First-principles data

Within optPBE-vdW, TaCu3Al2 (#123) is found to have a density of states within about 0.2 eV of the Fermi level of 0.318 states/eV per atom. Y3Au2Ga (#123) was studied in rev-vdW-DF2, where its density of states within about 0.2 eV of the Fermi level equals 0.590 states/eV per atom. Within AM05, Ta2WMoP4 (#187) is found to have a density of states within about 0.2 eV of the Fermi level of 0.446 states/eV per atom. Zr3IrCoNiAl3 (#174) was studied in SOGGA, where its density of states within about 0.2 eV of the Fermi level equals 0.517 states/eV per atom. SrMgAu2Si2 (P-3m1) was studied in TM, where its density of states within about 0.2 eV of the Fermi level equals 0.346 states/eV per atom. FeB-type HfSi (Pnma) (at 5 GPa) was studied in r2SCAN, where its density of states within about 0.2 eV of the Fermi level equals 0.200 states/eV per atom. Within HSE06, C54 TiGe2 (+1% biaxial strain parallel to (001), zero out-of-plane strain) is found to have a density of states within about 0.2 eV of the Fermi level of 0.272 states/eV per atom, an energy relative to the unstrained cell of 2.216 meV/atom and a mean in-plane stress, positive in tension of 2.314 GPa. Within LDA, Sc3CoIn2 (#123) (+2.4% biaxial strain parallel to (110)) is found to have a density of states within about 0.2 eV of the Fermi level of 0.803 states/eV per atom, a largest spin moment on one atom of 0.086 μB and a mean in-plane stress, positive in tension of 3.256 GPa. Within r²SCAN+SOC, TiCu2Ga (#216) is found to have a density of states within about 0.2 eV of the Fermi level of 0.486 states/eV per atom, a mean Fermi velocity of 4.012 10⁵ m/s and an energy relative to the Fm-3m structure of 62.60 meV/atom. Within r2SCAN, BaLaNi2Bi2 (#164) is found to have a density of states within about 0.2 eV of the Fermi level of 0.706 states/eV per atom. Pd7Au (#225) was studied in r2SCAN, where its density of states within about 0.2 eV of the Fermi level equals 1.656 states/eV per atom. Within AM05, PtPd2 (#63) (uniaxial [001] strain of -4.5%) is found to have a density of states within about 0.2 eV of the Fermi level of 1.860 states/eV per atom.